Calculated properties

single Zr adatom on the Cu(100) surface; transition-state theory on r²SCAN+rVV10 (remark: this method missed its lab check on barriers; the prefactor is assumed, and may be tenfold off); k_ex per path, adatom ↔ surface atom (T = 25 °C): 1.0 s⁻¹; k_ex per path, adatom ↔ surface atom (T = 100 °C): 330 s⁻¹; k_ex per path, adatom ↔ surface atom (T = 250 °C): 230000 s⁻¹; k_ex per path, adatom ↔ surface atom (T = 400 °C): 8.9e+06 s⁻¹
single Ga adatom on the W(100) surface; transition-state theory on RPBE with r²SCAN+rVV10's prefactor (remark: the same calculation in r2SCAN+rVV10 missed its lab check on barriers; the prefactor is assumed, and may be tenfold off); k_ex per path, adatom ↔ surface atom (T = 25 °C): 6e-18 s⁻¹; k_ex per path, adatom ↔ surface atom (T = 100 °C): 6.3e-12 s⁻¹; k_ex per path, adatom ↔ surface atom (T = 250 °C): 4.6e-05 s⁻¹; k_ex per path, adatom ↔ surface atom (T = 400 °C): 0.29 s⁻¹
single V adatom on the Ir(100) surface; transition-state theory on r²SCAN+rVV10 (remark: this method missed its lab check on barriers; the prefactor is assumed, and may be tenfold off); k_ex per path, adatom ↔ surface atom (T = 25 °C): 6.8e-09 s⁻¹; k_ex per path, adatom ↔ surface atom (T = 100 °C): 0.00011 s⁻¹; k_ex per path, adatom ↔ surface atom (T = 250 °C): 6.7 s⁻¹; k_ex per path, adatom ↔ surface atom (T = 400 °C): 3100 s⁻¹
single W adatom on the Ta_0.75Ag_0.25 top layer of Ta(110); transition-state theory on r²SCAN+rVV10 (remark: not checked against measurements; the added element's arrangement is assumed; the prefactor is assumed, and may be tenfold off); k_ex per path, adatom ↔ surface atom (T = 25 °C): 3.8 s⁻¹; k_ex per path, adatom ↔ surface atom (T = 100 °C): 940 s⁻¹; k_ex per path, adatom ↔ surface atom (T = 250 °C): 500000 s⁻¹; k_ex per path, adatom ↔ surface atom (T = 400 °C): 1.6e+07 s⁻¹
single Co adatom on the Ru_0.75Pb_0.25 top layer of Ru(0001); transition-state theory on PBEsol (remark: not checked against measurements; a lower site may have been missed; the adatom is metastable, as it's lower once it enters or rearranges the surface; the added element's arrangement is assumed; the prefactor is assumed, and may be tenfold off); k_ex per path, adatom ↔ surface atom (T = 25 °C): 3.1e-07 s⁻¹; k_ex per path, adatom ↔ surface atom (T = 100 °C): 0.0024 s⁻¹; k_ex per path, adatom ↔ surface atom (T = 250 °C): 67 s⁻¹; k_ex per path, adatom ↔ surface atom (T = 400 °C): 19000 s⁻¹
single Rh adatom on the Ag(100) surface; transition-state theory on r²SCAN+rVV10 (remark: this method missed its lab check on barriers; the prefactor is assumed, and may be tenfold off); k_ex per path, adatom ↔ surface atom (T = 25 °C): 6300 s⁻¹; k_ex per path, adatom ↔ surface atom (T = 100 °C): 360000 s⁻¹; k_ex per path, adatom ↔ surface atom (T = 250 °C): 3.5e+07 s⁻¹; k_ex per path, adatom ↔ surface atom (T = 400 °C): 4.5e+08 s⁻¹
lone tungsten adatom on a pseudomorphic Ru monolayer film on Mo(110); transition-state theory on PBEsol (remark: not checked against measurements; probably depends on the cell's size; the added element's arrangement is assumed; the prefactor is assumed, and may be tenfold off); k_ex per path, adatom ↔ surface atom (T = 25 °C): 22000 s⁻¹; k_ex per path, adatom ↔ surface atom (T = 100 °C): 1.4e+06 s⁻¹; k_ex per path, adatom ↔ surface atom (T = 250 °C): 1.7e+08 s⁻¹; k_ex per path, adatom ↔ surface atom (T = 400 °C): 2.5e+09 s⁻¹
single Sb adatom on the Ni(100) surface; transition-state theory on r²SCAN+rVV10 with RPBE's prefactor (remark: this method missed its lab check on barriers; the prefactor is assumed, and may be tenfold off); k_ex per path, adatom ↔ surface atom (T = 25 °C): 1.8e-11 s⁻¹; k_ex per path, adatom ↔ surface atom (T = 100 °C): 7.9e-07 s⁻¹; k_ex per path, adatom ↔ surface atom (T = 250 °C): 0.16 s⁻¹; k_ex per path, adatom ↔ surface atom (T = 400 °C): 140 s⁻¹
a single Si adatom on Al(110); transition-state theory on RPBE with r²SCAN+rVV10's prefactor (remark: the same calculation in r2SCAN+rVV10 missed its lab check on barriers; the prefactor is assumed, and may be tenfold off); k_ex per path, adatom ↔ surface atom (T = 25 °C): 0.076 s⁻¹; k_ex per path, adatom ↔ surface atom (T = 100 °C): 44 s⁻¹; k_ex per path, adatom ↔ surface atom (T = 250 °C): 62000 s⁻¹; k_ex per path, adatom ↔ surface atom (T = 400 °C): 3.4e+06 s⁻¹